Calculated properties

Ni6Zr2HfSc3 (space group C2/m, No. 12) by HSE (remark: doubtful: the cell and its end members may not have kept one structure) → formation energy referenced to the P4/mmm phases of ScZrNi2 and ScHfNi2 -9.750 meV atom⁻¹